Tl2NaAsF6 (Fm-3m, No. 225)
functional: HSE06
calculated least direct gap: 4.92 eV
calculated band gap with spin-orbit coupling: 4.64 eV
calculated least direct gap with spin-orbit coupling: 4.68 eV